SiHI2 adsorbed on Co/Si-terminated CoSi(100) precovered with 1.3 iPr-amd per nm², 1.56 nm² cell, iPr-amd: N,N'-diisopropylacetamidinate
functional: r2SCAN+rVV10//rev-vdW-DF2
remark: the same calculation in rev-vdW-DF2 missed its lab check on clean surfaces; a bond is so stretched that an adsorbate may be little more than its pieces; the slab's lower magnetic state isn't used; the clean surface's cell may differ in width
adsorption energy difference from the bare surface (positive if weaker): 0.13 eV

Ni(dmap)2 adsorbed on Ni/Si-terminated NiSi(111) precovered with 13.0 Si per nm², 1.54 nm² cell, dmap: 1-dimethylamino-2-propoxide
functional: rev-vdW-DF2
remark: this method missed its lab check on clean surfaces; an adsorbed state may be short-lived; the search may have missed a lower arrangement of the layer; the clean surface was searched harder than the layer; it binds differently on the clean surface
adsorption energy difference from the bare surface (positive if weaker): 2.97 eV